Calculated properties

Calculations on Ga3SSbSe4Te (Cm, #8) with PBEsol (remark: doubtful: the cell and its end members may not have kept one structure) yield a SbGa3Se4Te2–SbGa3Se4S2 mixing energy (Cm endmembers as reference) of 21.28 meV atom⁻¹.